{"formula": "YRuBeB", "sg": "Pna2_1", "xc": "r2SCAN meta-GGA", "mean atomic volume [Å³/atom]": 13.3}
{"formula": "Ti3TaN4", "sg": "Pm-3m", "xc": "r2SCAN meta-GGA", "Fermi velocity (RMS average) [10⁵ m/s]": 8.07, "ω_p,a [eV]": 8.55, "plasma frequency along the b axis [eV]": 8.55, "c-axis plasma frequency [eV]": 8.55}
{"formula": "Ni3Cu", "sg": "Pm-3m", "xc": "r2SCAN meta-GGA", "largest local moment [Bohr magnetons]": 0.62, "μ_0M [T]": 0.47, "absolute DOS spin polarization at E_F [%]": 62, "energy of the lowest non-ferromagnetic order relative to the ferromagnetic state [meV per magnetic atom]": 52}
{"formula": "PdPtH", "sg": "P-6m2", "xc": "r²SCAN+rVV10", "ρ_calc [g cm⁻³]": 14.92, "ΔE vs. competing phases [meV per atom]": 173, "cohesive energy E_c [eV per atom]": 4.21, "total density of states (TDOS) at E_F [per eV per atom]": 0.40}
{"formula": "PrBiHf2O7", "sg": "Cc", "xc": "r2SCAN meta-GGA", "heat of formation [eV per atom]": -3.22}
{"formula": "BeSiP2", "sg": "I-42d", "xc": "G0W0 from r²SCAN", "calculated direct bandgap E_g,dir (G0W0 with SOC) [eV]": 2.12, "calculated energy difference between the lowest direct and fundamental quasiparticle gaps (G₀W₀ including spin–orbit coupling) [eV]": 0.00}
{"formula": "monoclinic dysprosium oxide", "experimental value": "Dy2O3 (Ia-3): Young's modulus = 170 GPa (nonporous); Dy2O3 (Mn2O3 type, Ia-3): shear modulus = 64.4 GPa (polycrystal, 298 K, resonance)", "xc": "r²SCAN+rVV10", "shear modulus [GPa]": 72, "Young's modulus [GPa]": 189}
{"formula": "ZrZnGa4Al10", "sg": "P4/mmm", "xc": "r2SCAN meta-GGA", "line resistivity at 8 nm linewidth and 300 K (square cross-section, r2SCAN) [micro-ohm cm]": 17.6}
{"formula": "ordered Cs0.5Rb0.5Bi", "sg": "P2_12_12_1", "case": "start: HSE06", "xc": "G0W0 from HSE06", "lowest direct HSE06+G0W0 bandgap [eV]": 1.01, "E_g^dir − E_g (HSE06+G0W0) [eV]": 0.00}
{"formula": "Ti3O5", "sg": "Cc", "xc": "r²SCAN+U", "shear modulus [GPa]": 76, "Young's modulus [GPa]": 202}
{"formula": "Sr2ErNbO6", "sg": "C2/m", "case": "spin polarization neglected", "xc": "r²SCAN+rVV10", "ρ_calc [g cm⁻³]": 6.37}
{"formula": "HfTa2Fe3Sb3", "sg": "Imm2", "xc": "r2SCAN meta-GGA", "shear modulus [GPa]": 89, "Young's modulus [GPa]": 226}
{"formula": "β-MnTe2O5", "xc": "r²SCAN+U", "heat of formation [eV per atom]": -1.43}
{"formula": "HgMoTe2", "sg": "P-6m2", "xc": "r²SCAN+rVV10", "mean atomic volume [Å³/atom]": 26.9}
{"formula": "Ta2VRh(331)", "sg": "Fm-3m", "xc": "r2SCAN meta-GGA", "surface energy [J m-2]": 2.91}
{"formula": "LiCuIn2Te4", "sg": "I-42m", "xc": "r2SCAN meta-GGA", "clamped-ion permittivity ε_∞ computed with the r2SCAN functional": 8.95}
{"formula": "Sc3O2S2", "sg": "R-3m", "xc": "linear response in PBEsol", "electron-phonon coupling constant λ": 0.95}
{"formula": "cubic strontium germanate", "xc": "r2SCAN meta-GGA", "magnetic moment [μ_B/atom]": 0.00}
{"formula": "SrC3I", "sg": "P2_1/m", "xc": "r2SCAN meta-GGA", "ρ_calc [g cm⁻³]": 4.40, "ΔE vs. competing phases [meV per atom]": 37, "cohesive energy E_c [eV per atom]": 5.79, "total density of states (TDOS) at E_F [per eV per atom]": 0.14}
{"formula": "KNaSnSi3As6", "sg": "P-1", "xc": "HSE06 hybrid DFT", "calculated electronic band gap [eV]": 1.49}
{"formula": "AgBi8Cu7O8S8", "sg": "P-4m2", "xc": "r²SCAN+rVV10", "heat of formation [eV per atom]": -0.80}
{"formula": "InGaSiSe2", "sg": "P3m1", "case": "temperature: 300", "xc": "r²SCAN+rVV10", "largest principal value of the lattice thermal conductivity tensor at room temperature from r²SCAN with van der Waals interactions [W/(m K)]": 16.2, "isotopically pure average lattice thermal conductivity at room temperature (r2SCAN, BTE) [W/(m K)]": 11.58, "four-phonon scattering rate of heat-carrying phonons normalized to their total rate at room temperature (Boltzmann equation, r2SCAN functional) [%]": 11.5, "r2SCAN BTE mean free path Λ_50 at 50% thermal conductivity accumulation at room temperature [nm]": 71.3, "κ_lat along the a axis at room temperature from the phonon Boltzmann equation in r2SCAN [W/(m K)]": 16.17, "κ_ph(300 K) parallel to b from the Peierls–Boltzmann equation at the r²SCAN level [W/(m K)]": 16.17}
{"formula": "BaTa3S7", "sg": "P-6", "xc": "DFT (PBEsol)", "mean atomic volume [Å³/atom]": 21.5}
{"formula": "NaCaMgAlS4(10-1)", "sg": "Pc", "xc": "r2SCAN meta-GGA", "surface energy [J m-2]": 0.51}
{"formula": "LuMgCrO4", "sg": "Imma", "xc": "r2SCAN meta-GGA", "magnetic moment [μ_B/atom]": 0.00}
{"formula": "LaYZnGaGeAsO2", "sg": "R3m", "xc": "r²SCAN+rVV10", "magnetic moment [μ_B/atom]": 0.00}
{"formula": "Nb2Ni(001)", "sg": "P4_2/mnm", "xc": "r2SCAN meta-GGA", "work function [eV]": 3.91}
{"formula": "HgIn2O4", "sg": "Fd-3m", "case": "temperature: 300, grain: 20", "xc": "r²SCAN+rVV10", "lattice thermal conductivity along the most conductive direction at room temperature (BTE, r2SCAN) [W/(m K)]": 4.13, "isotopically pure average lattice thermal conductivity at room temperature (r2SCAN, BTE) [W/(m K)]": 4.15, "four-phonon scattering rate of heat-carrying phonons normalized to their total rate at room temperature (Boltzmann equation, r2SCAN functional) [%]": 13.1, "r2SCAN BTE mean free path Λ_50 at 50% thermal conductivity accumulation at room temperature [nm]": 7.9, "κ_lat along the a axis at room temperature from the phonon Boltzmann equation in r2SCAN [W/(m K)]": 4.13, "κ_ph(300 K) parallel to b from the Peierls–Boltzmann equation at the r²SCAN level [W/(m K)]": 4.13}
{"formula": "Zr5S8", "sg": "R-3m", "xc": "r2SCAN meta-GGA", "transport spin polarisation P_t (negative for minority spin) [%]": 0.00, "minimum plasma frequency over all directions [eV]": 3.47, "maximum plasma frequency over all directions [eV]": 3.75, "ρλ product [10⁻¹⁶ Ω m²]": 22.8, "ρ_0λ along the optimal transport axis [10⁻¹⁶ Ω m²]": 21.7, "worst-axis ρλ product [10⁻¹⁶ Ω m²]": 25.4}
{"formula": "SrCa2LaIr", "sg": "Cmcm", "xc": "r2SCAN meta-GGA", "second-highest principal plasma energy divided by the highest": 0.90, "flat-surface solar absorptance [%]": 42, "T_vis (daylight, 10 nm thick film) [%]": 47, "quasi-static Q_LSPR (−ε_1/ε_2) at 633 nm": 0.59, "spectral reflectance at 633 nm [%]": 59, "absolute reflectance anisotropy between polarizations at 633 nm [points]": 19}
{"formula": "titanite-type CaGe2O5", "sg": "C2/c", "xc": "Boltzmann transport with scattering in proportion to the density of states (r²SCAN's bands fitted to HSE06's, with spin-orbit coupling)", "Seebeck coefficient at 600 K and a hole concentration of 10²¹ cm⁻³ with a scattering rate proportional to the density of states [uV/K]": 163}
{"formula": "AlSnF5", "sg": "P2_1", "xc": "r2SCAN meta-GGA", "bulk modulus B [GPa]": 40}